Q: What does Boltzmann equation in r2SCAN+rVV10 give for Cu2HgGeTe2Se2 [C2]?
A: The off-diagonal share of the phonon thermal conductivity at 300 K (r2SCAN including dispersion interactions) is 4.56 % and the average frequency-normalised phonon broadening at 300 K from r2SCAN including dispersion interactions is 3.0 %.

Task: estimate the Boltzmann equation in r2SCAN+rVV10 result for Rb2Te3 [Pnma].
Answer: off-diagonal share of the phonon thermal conductivity at 300 K (r2SCAN including dispersion interactions) 26.91 %, ratio of κL in the most conductive direction to that in the least conductive at 300 K (Boltzmann transport, r²SCAN) 1.32, minimum principal component of κph(300 K) from the BTE at the r²SCAN level 0.39 W/mK, average frequency-normalised phonon broadening at 300 K from r2SCAN including dispersion interactions 4.3 % and κl,avg (300 K, phonon BTE, r2SCAN) 0.47 W/mK

Task: estimate the Boltzmann equation in r2SCAN+rVV10 result for kesterite Ag2ZnGeS4.
Answer: off-diagonal share of the phonon thermal conductivity at 300 K (r2SCAN including dispersion interactions) 19 %, ratio of κL in the most conductive direction to that in the least conductive at 300 K (Boltzmann transport, r²SCAN) 1.30, minimum principal component of κph(300 K) from the BTE at the r²SCAN level 0.57 W/mK, average frequency-normalised phonon broadening at 300 K from r2SCAN including dispersion interactions 4.4 % and κl,avg (300 K, phonon BTE, r2SCAN) 0.69 W/mK

Task: estimate the Boltzmann equation in r2SCAN+rVV10 result for orthorhombic PrScS3 [Pnma, No. 62].
Answer: off-diagonal share of the phonon thermal conductivity at 300 K (r2SCAN including dispersion interactions) 9.83 %, ratio of κL in the most conductive direction to that in the least conductive at 300 K (Boltzmann transport, r²SCAN) 1.37, minimum principal component of κph(300 K) from the BTE at the r²SCAN level 2.33 W/mK, average frequency-normalised phonon broadening at 300 K from r2SCAN including dispersion interactions 1.8 % and κl,avg (300 K, phonon BTE, r2SCAN) 2.75 W/mK

Q: What does Boltzmann equation in r2SCAN+rVV10 give for hexagonal Ba3(BO3)P [P6_3/mmc, No. 194]?
A: The off-diagonal share of the phonon thermal conductivity at 300 K (r2SCAN including dispersion interactions) is 7.26 %, the ratio of κL in the most conductive direction to that in the least conductive at 300 K (Boltzmann transport, r²SCAN) is 1.26, the minimum principal component of κph(300 K) from the BTE at the r²SCAN level is 1.71 W/mK, the average frequency-normalised phonon broadening at 300 K from r2SCAN including dispersion interactions is 3.5 % and the κl,avg (300 K, phonon BTE, r2SCAN) is 2.00 W/mK.

Task: estimate the Boltzmann equation in r2SCAN+rVV10 result for monoclinic SnGeTe2 [Pm, No. 6].
Answer: off-diagonal share of the phonon thermal conductivity at 300 K (r2SCAN including dispersion interactions) 3.65 %, ratio of κL in the most conductive direction to that in the least conductive at 300 K (Boltzmann transport, r²SCAN) 1.41, minimum principal component of κph(300 K) from the BTE at the r²SCAN level 2.08 W/mK, average frequency-normalised phonon broadening at 300 K from r2SCAN including dispersion interactions 2.4 % and κl,avg (300 K, phonon BTE, r2SCAN) 2.44 W/mK

Task: estimate the Boltzmann equation in r2SCAN+rVV10 result for Ba2Cu2ThS5 [C2/m].
Answer: off-diagonal share of the phonon thermal conductivity at 300 K (r2SCAN including dispersion interactions) 5.69 %, ratio of κL in the most conductive direction to that in the least conductive at 300 K (Boltzmann transport, r²SCAN) 1.66, minimum principal component of κph(300 K) from the BTE at the r²SCAN level 1.81 W/mK, average frequency-normalised phonon broadening at 300 K from r2SCAN including dispersion interactions 3.2 % and κl,avg (300 K, phonon BTE, r2SCAN) 2.32 W/mK

Q: What does Boltzmann equation in r2SCAN+rVV10 give for monoclinic BaTh2S5 [P2_1/c, No. 14]?
A: The off-diagonal share of the phonon thermal conductivity at 300 K (r2SCAN including dispersion interactions) is 9.61 %, the ratio of κL in the most conductive direction to that in the least conductive at 300 K (Boltzmann transport, r²SCAN) is 1.15, the minimum principal component of κph(300 K) from the BTE at the r²SCAN level is 2.08 W/mK, the average frequency-normalised phonon broadening at 300 K from r2SCAN including dispersion interactions is 1.8 % and the κl,avg (300 K, phonon BTE, r2SCAN) is 2.25 W/mK.

Task: estimate the Boltzmann equation in r2SCAN+rVV10 result for LaSnO [P4/nmm].
Answer: off-diagonal share of the phonon thermal conductivity at 300 K (r2SCAN including dispersion interactions) 3.02 % and average frequency-normalised phonon broadening at 300 K from r2SCAN including dispersion interactions 4.1 %

Q: What does Boltzmann equation in r2SCAN+rVV10 give for rhombohedral Bi2TeS2 [R3m, No. 160]?
A: The off-diagonal share of the phonon thermal conductivity at 300 K (r2SCAN including dispersion interactions) is 10.13 %, the ratio of κL in the most conductive direction to that in the least conductive at 300 K (Boltzmann transport, r²SCAN) is 2.56, the minimum principal component of κph(300 K) from the BTE at the r²SCAN level is 0.83 W/mK, the average frequency-normalised phonon broadening at 300 K from r2SCAN including dispersion interactions is 4.6 % and the κl,avg (300 K, phonon BTE, r2SCAN) is 1.69 W/mK.

Q: What does Boltzmann equation in r2SCAN+rVV10 give for huebnerite manganese tungstate?
A: The off-diagonal share of the phonon thermal conductivity at 300 K (r2SCAN including dispersion interactions) is 4.63 % and the average frequency-normalised phonon broadening at 300 K from r2SCAN including dispersion interactions is 1.8 %.

Task: estimate the Boltzmann equation in r2SCAN+rVV10 result for monoclinic AgCuGa2Te2Se2 [C2, No. 5].
Answer: off-diagonal share of the phonon thermal conductivity at 300 K (r2SCAN including dispersion interactions) 4.47 %, ratio of κL in the most conductive direction to that in the least conductive at 300 K (Boltzmann transport, r²SCAN) 1.31, minimum principal component of κph(300 K) from the BTE at the r²SCAN level 1.92 W/mK, average frequency-normalised phonon broadening at 300 K from r2SCAN including dispersion interactions 3.0 % and κl,avg (300 K, phonon BTE, r2SCAN) 2.21 W/mK

Q: What does Boltzmann equation in r2SCAN+rVV10 give for CuHg2AlS4 [I-4]?
A: The off-diagonal share of the phonon thermal conductivity at 300 K (r2SCAN including dispersion interactions) is 15.59 %, the ratio of κL in the most conductive direction to that in the least conductive at 300 K (Boltzmann transport, r²SCAN) is 1.02, the minimum principal component of κph(300 K) from the BTE at the r²SCAN level is 0.75 W/mK, the average frequency-normalised phonon broadening at 300 K from r2SCAN including dispersion interactions is 4.6 % and the κl,avg (300 K, phonon BTE, r2SCAN) is 0.76 W/mK.

Q: What does Boltzmann equation in r2SCAN+rVV10 give for hexagonal Gd2Ni2Cl [P-6m2, No. 187]?
A: The off-diagonal share of the phonon thermal conductivity at 300 K (r2SCAN including dispersion interactions) is 6.66 % and the average frequency-normalised phonon broadening at 300 K from r2SCAN including dispersion interactions is 4.3 %.

Task: estimate the Boltzmann equation in r2SCAN+rVV10 result for trigonal Cs3LaBi2O6 [P-3m1, No. 164].
Answer: off-diagonal share of the phonon thermal conductivity at 300 K (r2SCAN including dispersion interactions) 8.00 %, ratio of κL in the most conductive direction to that in the least conductive at 300 K (Boltzmann transport, r²SCAN) 2.02, minimum principal component of κph(300 K) from the BTE at the r²SCAN level 1.17 W/mK, average frequency-normalised phonon broadening at 300 K from r2SCAN including dispersion interactions 3.0 % and κl,avg (300 K, phonon BTE, r2SCAN) 1.96 W/mK

Task: estimate the Boltzmann equation in r2SCAN+rVV10 result for orthorhombic Mn2FeO5 [Cmcm, No. 63].
Answer: off-diagonal share of the phonon thermal conductivity at 300 K (r2SCAN including dispersion interactions) 15.6 % and average frequency-normalised phonon broadening at 300 K from r2SCAN including dispersion interactions 6.0 %